Crystal  System  Functional  Remark  Free-surface segregation energy from an interstitial site in bulk Mo (negative if bound) (solute on the Mo fracture surface) [eV]
C at the CSL interface of Mo(110) with two graphene layers  one solute atom per 1.12 nm², matched at 16:22 surface cells, rotated by 6.2°, graphene strained by -0.1% and -2.6%  r2SCAN+rVV10  not checked against measurements; an idealized interface, with no sites tried inside the graphene; may not be fully relaxed  -1.73